Calculated properties

crystal & space group & case & method & remark & result \\
\hline
V_Si near the SiO₂/4H-SiC(11̄00) interface & - & 4H-SiC side of interface 2, depth 2.1 Å, site with 4 C neighbors & r2SCAN & one site in one model; a metastable level in HSE06; the defect moves or rebonds away from this site; includes a wider rearrangement of the stack; the same calculation in HSE06 missed its lab check & transition level above valence band of 4H-SiC (0/-1) 2.22 eV \\
bare Au(111) & - & surface Au atom (bonded to 9 Au, and to Cl of the adsorbate; level with the adsorbate-free surface's top heavy atom; one of 5 alike) beside the adsorbed product of the step MoCl5 → MoCl4* + Cl*, coverage 0.86 per nm² & r2SCAN on r2SCAN+rVV10 geometries & the real surface's full reconstruction is left out; the product may have lower forms & Bader charge of Au (ground state) 0.09 e; Bader charge of Au (with the core hole, counting its charge) 0.42 e; range of the initial-state Au 4f7/2 shifts over the like atoms (highest less lowest) 0.17 eV \\
added cobalt atom in amorphous SiO₂ with OH/Si = 1/6 & - & q = +2, midgap Fermi level, mean over the most stable site in each supercell & r2SCAN & not checked against measurements; the glass is a bond-switching model & solution energy (against bulk Co) 3.03 eV; solution energy (against a free Co atom) -1.59 eV \\
polar orthorhombic Pca21 phase of HfO₂ with selenium on 3.12% of the anion sites & - & zero external stress, Hf₃₂O₆₂Se₂ periodic cell, one domain, index 1 for the long axis and 3 for the polar axis, pointing along P relative to fluorite & PBEsol & not checked against measurements & piezoelectric constant d33 -2.8 pm/V; piezoelectric constant d31 -0.4 pm/V; piezoelectric constant d32 -4.2 pm/V; piezoelectric constant d15 -2.4 pm/V; piezoelectric constant d24 11.3 pm/V; piezoelectric constant d33,f of a clamped film (along c) -4.49 pm/V \\
rhenium (Re) & P6₃/mmc & substrate-free layer, 3.11 nm thick, parallel to the (101̄0) plane, 26 atomic planes, top and bottom Re-terminated and truncated 0.80 Å above the next plane, [0001] transport at 300 K & PBEsol + non-self-consistent spin-orbit coupling on rescaled r2SCAN geometries & not checked against measurements & ballistic conductance per width (Fermi level shifted by -0.2 eV) 38.8 G₀/nm; ballistic conductance per width (Fermi level shifted by -0.1 eV) 33.7 G₀/nm; ballistic conductance per width (Fermi level shifted by +0.1 eV) 33.2 G₀/nm; ballistic conductance per width (Fermi level shifted by +0.2 eV) 32.7 G₀/nm \\
α-quartz SiO2(10-10) with 7.6 vicinal silanols per nm², after adsorbing 1.5 HF per nm² & - & surface unit cell of 1.31 nm² & r2SCAN+rVV10 & - & mean Bader charge before the modification (surface O bonded to 1 H of the added atoms) -1.49 e; mean Bader charge after the modification (surface O bonded to 1 H of the added atoms) -1.20 e \\
Al_6 adsorbed on pristine rutile TiO₂(110) & - & lowest-lying isomer found, unreacted with the support & r2SCAN+rVV10 & this method missed its lab check; a much lower form counts as reacted only by a slightly stretched bond; rests on an intact structure that is metastable against reacting with the surface; depends on the slab's thickness & energy per atom relative to the bulk metal -0.14 eV; binding energy per atom against free atoms (positive if bound) 3.87 eV \\
hydroxylated m-ZrO₂(1̄11) slab with 4.5 bridge-bonded OH per nm² of surface & - & surface O atom (bonded to H and Zr, and to Cl of the adsorbate; 0.9 Å above the adsorbate-free surface's top heavy atom) beside intact adsorbed Cl2, surface coverage 0.75 nm⁻² & r2SCAN on r2SCAN+rVV10 geometries & at best metastable, as a reacted form is lower; a bond of the surface opens; less sure, as electrons probably drifted into a level that the hole pulls down & Bader charge of O (with the core hole, counting its charge) -0.75 e \\
ScAl & Pm3̄m & substrate-free layer, 2.87 nm thick, parallel to the (100) plane, 17-atomic-layer slab, Al termination on both surfaces, 300 K, current ∥ [010] & RPBE on rescaled r2SCAN geometries & not checked against measurements & ballistic conductance per width (Fermi level shifted by -0.2 eV) 15.3 G₀/nm; ballistic conductance per width (Fermi level shifted by -0.1 eV) 14.8 G₀/nm; ballistic conductance per width (Fermi level shifted by +0.1 eV) 13.6 G₀/nm; ballistic conductance per width (Fermi level shifted by +0.2 eV) 14.4 G₀/nm \\
bixbyite In2O3 & Ia-3 & interstitial H next to interstitial O, net spin 0 μB at charge +1 and 1 μB at charge 0, in a metastable form at charge +1 & HSE06 & one charge is never the lowest (negative U) & mass-weighted displacement ΔQ between the charge states (+1/0) 6.88 amu^½ Å; largest displacement of an atom between the charge states (+1/0) 1.17 Å \\
wurtzite gallium nitride & - & Ce_Ga, defects of charge +1 at 1 × 10²⁰ cm⁻³, no scattering by free electrons or holes & r2SCAN + T-matrix and Boltzmann transport & this method missed its lab check on dopants that give free carriers; the defect's scattering is probably a little low & lattice thermal conductivity at 300 K (perpendicular to c) 89.4 W/(m K); lattice thermal conductivity at 300 K (along c) 86.7 W/(m K) \\
wurtzite zinc oxide & - & Vac_O-In_Zn pair, total spin moment of 0 μB in the +3 charge state and 1 μB in the +2 charge state, with a metastable structure in the +3 charge state & r2SCAN & one charge is never the lowest (negative U); the pair isn't bound at some charges; one charge would lose its carrier to a band; from an extrapolated curve; such barriers missed their lab check, and real ones can be far lower & classical capture barrier from the configuration-coordinate curves (electron capture at charge +3) 0.09 eV \\
tetragonal MoSi₂(110) (Mo/Si-terminated) with B in a subsurface interstitial site & - & 1.9 B atoms/nm², lowest-energy site 2.15–4.3 Å below the surface & rev-vdW-DF2 & - & largest displacement of a host atom 0.31 Å; strain energy of the host lattice 1.73 eV \\
bare W(110) surface & - & one impact of a neutral 50 eV Ar atom, 75° off-normal incidence, aimed along a line 1.83 Å from one top-layer W atom and 1.43 Å from another, substrate temperature 0 K, depths relative to the highest substrate atom, negative above it & r2SCAN molecular dynamics & one trajectory, not a mean & distance from the projectile to its nearest atom (at 25.9 fs) 3.25 Å; distance from the projectile to its nearest atom (at 30.1 fs) 3.19 Å; distance from the projectile to its nearest atom (at 63.9 fs) 2.18 Å; distance from the projectile to its nearest atom (at 78.6 fs) 2.03 Å; distance from the projectile to its nearest atom (at 89.9 fs) 2.52 Å; distance from the projectile to its nearest atom (at 119.6 fs) 3.03 Å \\
O_i in a-In-Ga-Zn-O (In:Ga:Zn = 1:1:2) & - & mean value over the sites & HSE06 + transition-state theory with r2SCAN prefactors & a learned potential made the glass; not checked against measurements; it may sooner change its charge at some sites; a lower hop is often missed & log10 of the lowest-barrier hop's rate per second (charge -2, the spare oxide ion moves on, at 100 °C) 1.3; log10 of the lowest-barrier hop's rate per second (charge -2, the spare oxide ion moves on, at 250 °C) 4.7; log10 of the lowest-barrier hop's rate per second (charge -2, the spare oxide ion moves on, at 400 °C) 6.6 \\
the reaction Ni(iPr-dad)2(g) + 10 CH3CH(CH3)OH(g) → Ni(s) + 10 CH3C(CH3)O(g) + 4 HCN(g) + 12 CH4(g) & - & iPr-dad: 1,4-diisopropyl-1,4-diazabutadiene & optB88-vdW//rev-vdW-DF2 & this method missed its lab check, putting depositions too far uphill & electronic reaction energy 3.89 eV; reaction free energy with each gas at 1 bar (200 °C) -9.61 eV; reaction free energy with each gas at 1 bar (300 °C) -12.04 eV; reaction free energy with each gas at 1 bar (400 °C) -14.46 eV \\
outward hopping of atomic H at the Rh(100) facet & - & weakest-bound H_ads of 9 per cell (15.5 atoms nm⁻²), starting 2.15–4.3 Å below the surface and ending in the first 2.15 Å below it, both at minimum-energy sites, coadsorbates staying on the surface & rev-vdW-DF2 & not checked against measurements & overall barrier (without zero-point energy) 0.46 eV; zero-point correction to the barrier 0.08 eV; rate prefactor (300 °C) 6.1e+12 s⁻¹ \\
cubic yttrium oxide & - & Ni_Y, charge -2, spin 1/2, on the Y site with 6 O at a mean 2.28 Å, about C1 symmetry, nucleus: Ni with 3 O at 2.01 to 2.06 Å, part of the defect and with the most spin & HSE06 & - & net spin on the atom (in its Voronoi cell) 1.020 electrons; net s spin on the atom (in its PAW sphere) -0.002 electrons; net p spin on the atom (in its PAW sphere) 0.004 electrons; net d spin on the atom (in its PAW sphere) 1.047 electrons \\
argutite (germanium dioxide) & - & Tc_Ge, M_tot = 2 μ_B at q = +1, M_tot = 3 μ_B at q = 0 & DD-r2SCAN & such barriers missed their lab check, and real ones can be far lower & classical capture barrier from the configuration-coordinate curves (electron capture at charge +1) 1.46 eV; Marcus capture barrier (electron capture at charge +1) 1.68 eV; classical capture barrier from the configuration-coordinate curves (hole capture at charge 0) 0.17 eV; Marcus capture barrier (hole capture at charge 0) 0.12 eV \\
amorphous indium-zinc oxide (5:1 In:Zn) & - & In atom (bonded to 5 O; 3.22 Å from the defect) at interstitial H (charge -1; as a hydroxyl; nearest metals Zn at 2.6 Å, In at 2.6 Å, In at 2.7 Å, In at 2.8 Å and In at 2.8 Å) & LAK on r2SCAN geometries & such values missed their lab check, which had only other elements; a learned potential made the glass; it may ionize in a larger cell; metals trap two of the electrons, and in HSE06 such forms are almost never as stable as charge +1; includes a lasting rearrangement of the glass; the sign means little, as η is near 1 & quadrupole coupling C_Q of ¹¹⁵In 124 MHz \\
F-adsorbed ZrN(100) (θ = 7.2 F/nm², initially adsorbate-free surface) & - & reaction F(g) → F(surface), surface unit cell of 0.84 nm² & r2SCAN+rVV10 & not checked against measurements & mean reaction energy (from zero up to this coverage) -5.86 eV \\
bare monoclinic HfO2(-111) & - & Cl atom (in Cl5W; bonded to W; Cl-W 2.26 Å; one of 2 alike) of reacted WCl6 (split into Cl5W (on Hf and O) and Cl (on Hf)), coverage 0.76 per nm² & PBEsol ΔSCF on r2SCAN+rVV10 geometries & not checked against measurements; other products may be lower; less sure, as electrons probably drifted into a level that the hole pulls down & core-level Cl 2p3/2 binding-energy shift (relative to Cl bonded to W in gaseous WCl6) -1.17 eV \\
interstitial O near the interface of SiO2 on the polar faces of GaN & - & 0.2 Å into the GaN from interface 1, the Ga face, (0001), of GaN against SiO2, bonded to 4 Ga at charge +2, bonded to 3 Ga at charge -2 & HISS & one site in one model; includes a wider rearrangement of the stack; the defect moves or rebonds away from this site; its depth differs with its charge; the same calculation in HSE06 missed its lab check & transition level above valence band of GaN (+2/+1) 1.42 eV; transition level above valence band of GaN (+1/0) 1.77 eV \\
amorphous gallium-zinc oxide (1:2 Ga:Zn) & - & O atom (bonded to 3 Zn; to 4 Zn without the defect; 3.69 Å from the defect) at an O vacancy (charge 0; the missing O was bonded to 1 Ga and 2 Zn; nearest metals Zn at 1.6 Å, Zn at 1.6 Å, Ga at 1.6 Å, Zn at 3.3 Å and Zn at 3.4 Å) & LAK on r2SCAN geometries & such values missed their lab check; a learned potential made the glass & quadrupole coupling C_Q of ¹⁷O 2.89 MHz \\